Calculated properties

crystal; space group; functional; remark; hole mass (harmonic mean over directions) [m_e]
C5H4O3; P21/c; rVV10; doubtful; 9.136